First-principles data

Calculations on Ag3AuIn2Ga2Te8 in P-4 (temperature: 900, bands: hse06, carriers: holes, doping: 19) with AMSET without the carriers' screening of phonons (r2SCAN's bands fitted to HSE06's, with spin-orbit coupling) yield an AMSET thermopower at 900 K for 10¹⁹ cm⁻³ hole doping of 401 uV/K, a (S²σ)_max for hole doping (AMSET, T = 900 K) of 17.2 μW/(cm K²), a maximum p-type power factor along the best axis at 900 K from AMSET of 19.4 μW/(cm K²), an AMSET p-type PF_best/PF_worst at 900 K and the optimal doping for the best axis of 1.5 and a ZT_max (p-type, T = 900 K, κ_ph assumed) of 0.98.